clean Co(0001) surface, C atom (bonded to H and 2 N; C-N 1.33 to 1.35 Å) of intact adsorbed 1,2,4-triazole, adsorbate coverage of 1.19 per nm²
functional: RPBE ΔSCF on r²SCAN+rVV10 geometries
remark: not checked against measurements
core-level C 1s binding-energy shift (relative to C bonded to H and 2 N in gaseous triazole, 1.32 and 1.36 Å from its heavy neighbours, after adding the adsorbate-free surface's work function): -1.47 eV

amorphous InGaZnO<sub>4</sub> bearing 6.9 OH groups per square nanometer, C atom (in C3H10NOSn; bonded to 3 H and N; one of 2 alike) of the adsorbed product of the step O-SnMe(NMe2)2* + H2O → O-SnMe(NMe2)(OH)* + HNMe2 (earlier: SnMe(NMe2)3 binds at O-H and loses NMe2 as HNMe2), adsorbate coverage of 0.86 per nm²
functional: r²SCAN ΔSCF on r²SCAN+rVV10 geometries
remark: not checked against measurements; one small patch, and a learned potential made the glass; the surface is metastable, as it has a lower form; the product may have lower forms
core-level C 1s binding-energy shift (relative to C bonded to 3 H and N in gaseous SnMe(NMe2)3): -0.20 eV
initial-state part of the C 1s shift (relative to C bonded to 3 H and N in gaseous SnMe(NMe2)3): 0.68 eV
final-state (screening) part of the C 1s shift (relative to C bonded to 3 H and N in gaseous SnMe(NMe2)3): -0.88 eV

clean Rh(111) surface, C atom (bonded to H, 2 C and Pt) of intact adsorbed Pt(MeCp)Me3, adsorbate coverage of 1.01 per nm²
functional: r²SCAN ΔSCF on r²SCAN+rVV10 geometries
remark: not checked against measurements; partly dissociated, with a bond stretched by over 18%
core-level C 1s binding-energy shift (relative to C bonded to H, 2 C and Pt in gaseous Pt(MeCp)Me3, 1.43, 1.43 and 2.33 Å from its heavy neighbours, after adding the adsorbate-free surface's work function): -1.43 eV
initial-state part of the C 1s shift (relative to C bonded to H, 2 C and Pt in gaseous Pt(MeCp)Me3, 1.43, 1.43 and 2.33 Å from its heavy neighbours, after adding the adsorbate-free surface's work function): 0.98 eV
final-state (screening) part of the C 1s shift (relative to C bonded to H, 2 C and Pt in gaseous Pt(MeCp)Me3, 1.43, 1.43 and 2.33 Å from its heavy neighbours, after adding the adsorbate-free surface's work function): -2.41 eV

bare 4H-SiC(11-20), C atom (bonded to 3 H and Si; one of 3 alike) of intact adsorbed SiMe3Cl, coverage 0.93 per nm²
functional: r²SCAN ΔSCF on r²SCAN+rVV10 geometries
remark: not checked against measurements; at best metastable, as a reacted form is lower
ΔBE(C 1s) vs. C bonded to 3 H and 1 Si in Me3SiCl(g): 0.04 eV
initial-state part of the C 1s shift relative to C bonded to 3 H and Si in gaseous SiMe3Cl: 1.29 eV
core-hole screening contribution to the carbon 1s shift relative to C bonded to 3 H and Si in gaseous Me3SiCl: -1.25 eV

clean Al(111) surface, C atom (in C6MoO5; bonded to Mo, and to 3 Al of the surface) of reacted Mo(CO)6 (split into C6MoO5 (on Al) and O (on Al)), adsorbate coverage of 0.91 per nm²
functional: RPBE ΔSCF on r²SCAN+rVV10 geometries
remark: not checked against measurements; other products may be lower
C 1s core-level shift (work function of the adsorbate-free surface added) with respect to C bound to O and Mo in gaseous molybdenum hexacarbonyl: -7.52 eV

bare (0001)-oriented β-Si<sub>3</sub>N<sub>4</sub> surface, C atom (bonded to O and Co, and to N of the surface; one of 2 alike) of intact adsorbed CoCp(CO)2, adsorbate coverage of 0.67 per nm²
functional: r²SCAN ΔSCF on r²SCAN+rVV10 geometries
remark: not checked against measurements; the surface is metastable, as it has a lower form; less sure, as electrons probably drifted into a level that the hole pulls down
core-level C 1s binding-energy shift (relative to C bonded to O and Co in gaseous CoCp(CO)2): -0.10 eV
final-state (screening) part of the C 1s shift (relative to C bonded to O and Co in gaseous CoCp(CO)2): -1.77 eV

clean Mo(110) surface, C atom (in C4H11NSi; bonded to 3 H and C) of reacted SiH3(NEt2) (split into C4H11NSi (on Mo) and 2 × H (on Mo)), adsorbate coverage of 0.89 per nm²
functional: r²SCAN ΔSCF on r²SCAN+rVV10 geometries
remark: not checked against measurements; other products may be lower; the hole is probably overscreened in this small cell; a charge-transfer final state, so the main line may lie higher
core-level C 1s binding-energy shift (relative to C bonded to 3 H and C in gaseous SiH3(NEt2), after adding the adsorbate-free surface's work function): -0.24 eV
final-state (screening) part of the C 1s shift (relative to C bonded to 3 H and C in gaseous SiH3(NEt2), after adding the adsorbate-free surface's work function): -1.50 eV

clean a-Al<sub>2</sub>O<sub>3</sub> slab, C atom (bonded to H and 2 C) of intact adsorbed acetylacetone (enol), adsorbate coverage of 0.90 per nm²
functional: r²SCAN ΔSCF on r²SCAN+rVV10 geometries
remark: not checked against measurements; one small patch, and a learned potential made the glass; at best metastable, as a reacted form is lower
C 1s binding energy shift relative to C bonded to H and 2 C in gas-phase acetylacetone: -0.39 eV
initial-state part of the C 1s shift (relative to C bonded to H and 2 C in gaseous Hacac): 0.50 eV
final-state (screening) part of the C 1s shift (relative to C bonded to H and 2 C in gaseous Hacac): -0.89 eV

Si(100)-(2×1), with one Br on each dimer atom, C atom (in CH3; bonded to 3 H, and to Si of the surface) of reacted GaMe3 (split into C2H6BrGa (with Br from the slab, with no bond to the surface) and CH3 (on Si)), coverage 0.85 per nm²
functional: PBEsol ΔSCF on r²SCAN+rVV10 geometries
remark: not checked against measurements; other products may be lower
ΔBE(C 1s) vs. C bonded to 3 H and Ga in GaMe3(g): -0.75 eV

TiO<sub>2</sub>(101) (anatase, clean surface), C atom (bonded to 2 C and F; one of 2 alike) of intact adsorbed hexafluorobutadiene, adsorbate coverage of 0.86 per nm²
functional: PBEsol ΔSCF on r²SCAN+rVV10 geometries
remark: not checked against measurements; at best metastable, as a reacted form is lower
ΔE<sub>B</sub>(C 1s) relative to C(2 C, F) in gaseous C<sub>4</sub>F<sub>6</sub>: -0.71 eV

fluorinated monoclinic HfO<sub>2</sub>(001) with 7.6 × 10¹⁴ bridging F atoms/cm², C atom (bonded to 3 C and Ru; one of 2 alike) of intact adsorbed Ru(EtCp)2, adsorbate coverage of 0.95 per nm²
functional: PBEsol ΔSCF on r²SCAN+rVV10 geometries
remark: not checked against measurements; one of several forms of this termination; the surface is metastable, as it has a lower form
core-level C 1s binding-energy shift (relative to C bonded to 3 C and Ru in gaseous Ru(EtCp)2): -0.01 eV

α-cristobalite SiO2(101) with 4.9 single silanols per nm², C atom (in C5H14OSbSiTe; bonded to 3 H and Si; one of 3 alike) of the adsorbed product of the step O-Sb(OEt)2* + Te(SiMe3)2 → O-Sb(OEt)(Te(SiMe3))* + SiMe3(OEt) (earlier: Sb(OEt)3 binds at O-H and loses OEt as EtOH), coverage 0.61 per nm²
functional: r²SCAN ΔSCF on r²SCAN+rVV10 geometries
remark: not checked against measurements; the product may have lower forms; less sure, as electrons probably drifted into a level that the hole pulls down
core-level C 1s binding-energy shift (relative to C bonded to 3 H and Si in gaseous Te(SiMe3)2): -0.02 eV
final-state (screening) part of the C 1s shift (relative to C bonded to 3 H and Si in gaseous Te(SiMe3)2): -0.51 eV

bare W(110), C atom (bonded to 3 H and N; one of 9 alike) of intact adsorbed Ta(NMe2)5, coverage 0.88 per nm²
functional: PBEsol ΔSCF on r²SCAN+rVV10 geometries
remark: not checked against measurements; partly dissociated, with a bond stretched by over 18%; at best metastable, as a reacted form is lower
C 1s BE shift (adsorbate-free surface WF added, ref. C bonded to 3 H and N in PDMAT gas): -0.58 eV

bare Ta(110), C atom (in C8H13Pt; bonded to H, 2 C and Pt, and to Ta of the surface) of reacted Pt(MeCp)Me3 (split into C8H13Pt (on Ta) and CH3 (on Ta)), coverage 0.81 per nm²
functional: PBEsol ΔSCF on r²SCAN+rVV10 geometries
remark: not checked against measurements; other products may be lower
core-level C 1s binding-energy shift (relative to C bonded to H, 2 C and Pt in gaseous Pt(MeCp)Me3, a mean over 2 such atoms, after adding the adsorbate-free surface's work function): -1.00 eV

pristine C54 TiSi<sub>2</sub>(001), C atom (bonded to 4 C) of intact adsorbed dicobalt hexacarbonyl tert-butylacetylene, adsorbate coverage of 0.64 per nm²
functional: RPBE ΔSCF on r²SCAN+rVV10 geometries
remark: not checked against measurements; the thin slab distorts; the surface is metastable, as it has a lower form; partly dissociated, with a bond stretched by over 18%; a charge-transfer final state, so the main line may lie higher
core-level C 1s binding-energy shift (relative to C bonded to 4 C in gaseous CCTBA, after adding the adsorbate-free surface's work function): -2.21 eV

fluorinated bixbyite In<sub>2</sub>O<sub>3</sub>(111) surface (3.4 bridging F/nm²), C atom (in C5HF6O2; bonded to O and 2 C; one of 2 alike) of reacted hexafluoroacetylacetone (enol) (split into C5HF6O2 (on In) and H (on O)), adsorbate coverage of 0.56 per nm²
functional: r²SCAN ΔSCF on r²SCAN+rVV10 geometries
remark: not checked against measurements; other products may be lower; less sure, as electrons probably drifted into a level that the hole pulls down
core-level C 1s binding-energy shift (relative to C bonded to O and 2 C in gaseous Hhfac, a mean over 2 such atoms): -1.35 eV
final-state (screening) part of the C 1s shift (relative to C bonded to O and 2 C in gaseous Hhfac, a mean over 2 such atoms): -1.43 eV